crystal; space group; system; observed; functional; remark; result
stannite Cu2HgGeS4; I-42m; Bi substituting for Ge, 1 in 4; undoped Cu2HgGeS4 (high-temperature orthorhombic, Pmn21): band gap 1.6 eV; r²SCAN; -; "theoretical max. energy gap near EF 0.389 eV; theoretical electronic gap between occupied and empty levels 0.000 eV"
Ca₄Mg (110); I4/m; thickness t = 20.3 Å; -; PBEsol; -; DOS within ~0.2 eV of EF 1.336 states/eV per atom
AgCuF3; Pnma; (001) surface, 11.0 Å film; -; HSE06; doubtful; ionization potential (IP) 7.53 eV
Be₂P₄SiSn; I-4; -; -; r2SCAN+rVV10; -; average electron effective mass 0.32 m0
cubic Br₃PbRb; Pm-3m; -; -; PBEsol; -; average electron effective mass 0.19 m0
TaIr5; Cmmm; (100) surface, 3.9 Å film; -; PBEsol; -; DOS within ~0.2 eV of EF 1.513 states/eV per atom
FrScSe2; P63/mmc; (11-20) surface, 4.0 Å film; -; HSE06; -; theoretical E_gap 3.33 eV
α-PbO2-type SnO2; Pbcn; Ag substituting for Sn, 1 in 8; -; r2SCAN+D3(BJ)-ATM; -; "net spin magnetization integrated over the cell 1 μ_B; largest local magnetic moment (spin contribution) 0.351 μ_B"
Pt₃Se₁₀Zr₂; C2/m; nanosheet, layer count 1; -; rVV10; -; direction-averaged hole mass mh (harmonic mean) 0.755 m0
MnPdCoNi5; Amm2; -; -; r²SCAN; -; formation energy per atom -0.04 eV/atom
Hf₂PtS₆; P-3m1; S-site I (site 3 of 3), site fraction 1/24; -; r2SCAN+D3(BJ); -; "a-axis lattice constant 3.597 Å; c 17.32 Å; mean dopant-site bond length (CN = 3) 2.926 Å; atomic volume change ΔΩ/Ω0 2.114 %"
FeMo₃Ta₂; R-3m; -; -; r²SCAN; doubtful; formation energy per atom 0.04 eV/atom
GeI₃Tl (010); Pnma; thickness t = 8.6 Å; -; r²SCAN; -; surface energy per unit area 0.12 J/m^2
EuIrSn₂ (001); Cmcm; thickness t = 11.2 Å; -; HISS; -; net magnetic moment μ 1.77 Bohr magnetons per atom
CTaZr; -; thin (110)-oriented layer, approximately 9 Å thick, indexed in the unit cell of the ordered structure; -; HSE06; -; theoretical E_gap 0.00 eV
ilmenite NiO₃Ti; -; Ni-site Cd, site fraction 1/8; -; HSE06; not the ground state; "theoretical max. energy gap near EF 4.157 eV; theoretical electronic gap between occupied and empty levels 4.157 eV; net spin magnetization integrated over the cell 14 μ_B; largest local magnetic moment (spin contribution) 1.746 μ_B"